Simulation summary

## rhombohedral TaSe in R3̄m, #166
r2SCAN+rVV10 results
crystallographic density D_x: 10.27 g/cm³
energy above the lowest-energy combination of other phases: 62 meV/atom
cohesive energy E_c: 6.21 eV/atom
density of states at the Fermi level: 0.34 per eV per atom